Simulation summary

| Compound | Symmetry | Method | Remark | Bulk modulus [GPa] |
|---|---|---|---|---|
| Ru4NiPt3P4 | P-43m | HSE06 | - | 264 |
| GeSi3C3Sn | No. 6 | PET-OMAD-S (machine-learned potential) | - | 142 |
| NiCu2Si | I4/mmm | vdW-DF3-opt2 | - | 180 |
| Ba2Fe2Rh2As3P | No. 5 | PBEsol | - | 89 |
| V2Fe | No. 70 | r2SCAN | - | 226 |
| CaGeAs2O8 | No. 12 | PBEsol | - | 71 |
| Cr2Ge2STe3 | No. 160 | SevenNet-0 (machine-learned potential) | doubtful: it relaxed to a cell whose proportions differ from the given one's by over 8% | 63 |
| KRbZrClI3Br2 | No. 1 | PET-OMat-S (machine-learned potential) | - | 4 |
| Pt2CuAl | No. 123 | r2SCAN | - | 220 |
| SrCaCdS3 | No. 15 | MACE-MPA-0+D3(BJ) (machine-learned potential) | - | 60 |
| CsRbNa2S2 | No. 99 | PBEsol | - | 24 |
| KLi2Sb | No. 225 | PET-OMat-S (machine-learned potential) | - | 25 |